Calculated properties

Within r²SCAN, I3NiO2Rb4 [P-1] is found to have a magnetic moment of 0.10 μB per atom.
C3Mn4N6O [C2] was studied in r²SCAN, where its magnetic moment equals 0.00 μB per atom.